LAK on r2SCAN geometries gives an O atom (bonded to 2 In and 1 Ga; 3.41 Å from the defect) at two interstitial H from a split H2 (charge 0; as one H on metal and a hydroxyl; the metals nearest to either H are In at 1.9 Å, In at 2.4 Å, Ga at 2.4 Å, In at 2.5 Å and In at 2.9 Å) in amorphous In-Ga oxide (In:Ga = 3:1) (remark: such values missed their lab check; a learned potential made the glass) an electric quadrupole coupling constant C_Q of the O-17 nucleus of 4.66 MHz.
CCSD(T) with measured sublimation enthalpies predicts that the reaction WH2Cp2(g) + 4 CH3CH2OH(g) → W(s) + 4 CH3CHO(g) + 5 C2H4(g) has a heat of reaction at 298 K (ΔH) of 2.80 eV.
r2SCAN+rVV10 gives 4L GaSe (AbbA/BaaB/AccA/CaaC) (registry given bottom first, anions in caps) (remark: not checked against measurements) a VBM energy at 0.07 of the way from Γ to K, with the vacuum level above the slab set to zero of -5.506 eV, a layer 1 contribution to the VBM (layers counted from the bottom) of 13 %, a layer 2 contribution to the VBM (layers counted from the bottom) of 35 %, a layer 3 contribution to the VBM (layers counted from the bottom) of 37 %, a layer 4 contribution to the VBM (layers counted from the bottom) of 14 % and an E_CBM(Γ) − E_vac (top side) of -3.789 eV.
r2SCAN+rVV10 predicts that the band of the bend of OH bonded to Si (mixed with the bend of CH bonded to two C and Ru; the 2nd highest in wavenumber of 3 such; one mode per cell) at the reacting site before the step O-Ru(C5H5)(CO)2* + H2O → O-Ru(OH)(CO)2* + CpH (earlier: RuCpEt(CO)2 binds at O-H and loses Et as C2H6) on low-cristobalite SiO2(101) (single-silanol coverage: 4.9 nm⁻²) (simulation cell of 1.6 nm²) (remark: such values missed their lab check in r2SCAN+rVV10) has an ω_harm of 1009 cm-1 and a harmonic wavenumber ν̃ of the deuterated analogue (D instead of H) of 785 cm-1.
RPBE on rescaled r2SCAN geometries gives a freestanding 1.19 nm (111) film of Ag (space group Fm-3m) (thickness: 5 atomic layers, top-side adsorbate: ordered O at 6.9 atoms/nm², temperature: 300 K, transport direction: [1-21]) (remark: not checked against measurements) a Sharvin conductance per unit width with EF shifted by -0.2 eV of 8.84 G₀/nm, a Sharvin conductance per unit width with EF shifted by -0.1 eV of 9.62 G₀/nm, a Sharvin conductance per unit width with EF shifted by +0.1 eV of 10.4 G₀/nm and a Sharvin conductance per unit width with EF shifted by +0.2 eV of 10.4 G₀/nm.
rev-vdW-DF2 gives the band of the O-H stretch of hydrogen-bonded OH bonded to two Zr (4 modes per cell) on hydroxyl-covered monoclinic ZrO2(001) with 7.5 bridged OH groups per nm² (simulation cell of 1.1 nm²) (remark: not checked against measurements) an integrated IR absorption intensity per cell, polarised along the surface normal of 13 km/mol.
DFT (PBEsol) gives interstitial Cl in AuAl (space group P21/m) (having pushed one Au off its site, cell with β = 92°) (remark: not checked against measurements; a lower pair with a displaced host atom isn't counted; may depend on the cell's size) a ΔEf relative to the most stable Cl site (Au-rich limit set by E_f = 0 for a native defect) of 1.05 eV, a ΔEf relative to the most stable Cl site (Al-rich limit set by E_f = 0 for a native defect) of 2.00 eV and a relative formation energy of Cl (most stable site = 0) at chemical potentials midway between the two limits of 1.52 eV.
binary-encounter-Bethe (BEB) theory on G0W0 levels//ωB97X-D3(BJ) gives gaseous ZrF3 (name: zirconium trifluoride) (remark: not checked against measurements) a peak electron-impact total ionization cross section (TICS) of 7.85 Å² and an electron energy at which the ionization cross section peaks of 102 eV.